{"compound": "Ti-Rh-Zn-Al compound TiRh4Zn2Al", "space_group": "P4/mmm", "system": "neutral Al antisite on the Rh site, calculated in a cell of 32 atoms", "method": "DFT-r2SCAN", "density of states within about 0.4 eV of the Fermi energy [states/eV per atom]": 0.273}
{"compound": "NiAs-type AlP", "space_group": "P63/mmc", "system": "B substituting for Al, 1 in 18", "method": "DFT-PBEsol", "density of states within about 0.4 eV of the Fermi energy [states/eV per atom]": 0.202}
{"compound": "CaRuB (calcium ruthenium boride)", "space_group": "P4/nmm", "method": "DFT-HSE06", "density of states within about 0.4 eV of the Fermi energy [states/eV per atom]": 0.373, "VRH shear modulus G [GPa]": 31.07, "VRH-averaged elastic modulus E [GPa]": 75.61, "elastic modulus C13 [GPa]": 4.50, "elastic modulus C33 [GPa]": 41.32, "elastic modulus C44 [GPa]": 9.41}
{"compound": "Rh-Sn compound RhSn2", "space_group": "I4/mcm", "system": "Re atom occupying a Sn lattice site, 1 of 16 replaced", "method": "DFT-PBEsol", "density of states within about 0.4 eV of the Fermi energy [states/eV per atom]": 0.512}
{"compound": "Y-Ag-Al compound YAg4Al8", "space_group": "C2/m", "system": "neutral Ag vacancy, calculated in a cell of 26 atoms", "method": "DFT (LDA)", "density of states within about 0.4 eV of the Fermi energy [states/eV per atom]": 0.322}
{"compound": "Sr5IrSnN2 (strontium iridium tin nitride)", "space_group": "P4/mmm", "system": "neutral N vacancy, calculated in a cell of 36 atoms", "method": "DFT-PBEsol", "remark": "not the ground state", "density of states within about 0.4 eV of the Fermi energy [states/eV per atom]": 0.660, "spin polarization around the Fermi energy [%]": -1.12, "total spin moment ms of the cell [μB]": 4.518, "maximum site-projected spin moment [μB]": 0.619}
{"compound": "Zr4RhGe", "space_group": "I422", "system": "Sb substituting for Ge, 1 in 4", "method": "DFT-PBEsol", "density of states within about 0.4 eV of the Fermi energy [states/eV per atom]": 0.994}
{"compound": "HfTe3 (hafnium telluride)", "space_group": "P2_1/m", "system": "Ti atom occupying a Hf lattice site, 1 of 8 replaced", "method": "optB88-vdW", "density of states within about 0.4 eV of the Fermi energy [states/eV per atom]": 0.330}
{"compound": "Hf-Zr-Pd compound HfZr3Pd2", "space_group": "P4mm", "method": "DFT-PBEsol", "density of states within about 0.4 eV of the Fermi energy [states/eV per atom]": 0.698}
{"compound": "Cu2CdSnSe2Te2", "space_group": "Fmm2", "system": "As atom occupying a Te lattice site, 1 of 8 replaced", "method": "rev-vdW-DF2", "density of states within about 0.4 eV of the Fermi energy [states/eV per atom]": 0.280}
{"compound": "Ca-Zn-In compound Ca2Zn3In", "space_group": "Cm", "method": "DFT (LDA)", "density of states within about 0.4 eV of the Fermi energy [states/eV per atom]": 0.498}
{"compound": "Zr-Pt-Pd compound ZrPtPd2", "space_group": "P4/mmm", "system": "Hf atom occupying a Zr lattice site, 1 of 8 replaced", "method": "DFT-PBEsol", "remark": "doubtful: the average over energy may be far from the value at the Fermi level itself, and can even change the other way", "density of states within about 0.4 eV of the Fermi energy [states/eV per atom]": 0.465}
{"compound": "Mg-In compound Mg9In4", "space_group": "I4/m", "system": "Au atom occupying a Mg lattice site (site 3 of 3), 1 of 27 replaced", "method": "DFT-r2SCAN", "density of states within about 0.4 eV of the Fermi energy [states/eV per atom]": 0.357}
{"compound": "Ti-Ru-Ag-Al compound TiRuAgAl", "space_group": "I-4m2", "system": "neutral Ru antisite on the Ag site, calculated in a cell of 36 atoms", "method": "DFT-PBEsol", "density of states within about 0.4 eV of the Fermi energy [states/eV per atom]": 0.562}
{"compound": "Au-In-Sn compound Au4In5Sn3", "space_group": "I-42m", "method": "DFT (LDA)", "density of states within about 0.4 eV of the Fermi energy [states/eV per atom]": 0.339}
{"compound": "Ti3Ir2CuGaAl2", "space_group": "Amm2", "system": "neutral Ti antisite on the Ir site, calculated in a cell of 27 atoms", "method": "r2SCAN+SOC", "density of states within about 0.4 eV of the Fermi energy [states/eV per atom]": 0.535}